DFT results

## Ni4Au2Si7(100) surface (space group C2/m, No. 12), Au-terminated, with Si beneath
DFT (r2SCAN) results
vacuum work function: 4.9 eV

## SrNi2Ge(10-11) surface (space group P63/mmc, No. 194), Ge-terminated, with Ni beneath
DFT (r2SCAN) results
vacuum work function: 4.0 eV

## B20 OsSi(111) surface, terminated by half a layer of Os, with Si beneath
DFT (r2SCAN) results
vacuum work function: 5.0 eV

## Sc3RhC4(001) surface (space group C2/m, No. 12), terminated by 2 C, with 2 Sc, 2 C and Sc beneath
DFT (r2SCAN) results
vacuum work function: 2.7 eV

## antiperovskite Fe3SnC (space group Pm-3m), (111) surface, ending in Fe3Sn over C
DFT (r2SCAN) results
vacuum work function: 4.4 eV

## Ca4YS5(101) surface (space group I4/mmm, No. 139), Ca-terminated, with S, Ca, S and Y beneath
DFT (r2SCAN) results
vacuum work function: 2.9 eV

## La3Sn7 (space group Cmmm), (151) surface, ending in LaSn over 2 Sn, LaSn and 2 Sn
DFT (r2SCAN) results
vacuum work function: 3.5 eV

## Na2YbCdSb2(001) surface (space group Pmc21, No. 26), Cd-terminated, with 2 Sb beneath
r2SCAN+rVV10 results
vacuum work function: 4.1 eV